{"formula": "orthorhombic Al₃CuNiRu", "sg": "#63", "xc": "r²SCAN", "D(E) averaged from about 0.4 eV below to about 0.4 eV above EF [states/eV per atom]": 0.421}